Computed values

With PBEsol+D3(BJ), we obtain for Ga2S5 (I4/m) a computed minimum direct energy gap of 2.004 eV. Calculations on indium phosphide (P4_2/mnm) with DFT (r2SCAN) yield a lowest zone-center optical phonon frequency (negative if imaginary) of 20.34 cm-1. With rev-vdW-DF2, we obtain for 2H-tin disulfide (P-3m1) (under uniaxial strain of -3% in the [1-100] direction, other dimensions fixed) a computed energy gap of 1.03 eV. Measurements on unstrained SnS2 (P-3m1) find a band gap of 2.2 eV (298 K, direct). Calculations on V6IrGa (Pm-3) with DFT (r2SCAN) yield a volume per atom of 13.4 Å³ per atom.